DFT results

InSeS<sub>2</sub> (space group P1) by HSE06+D3(BJ) → heat of formation -0.41 eV/atom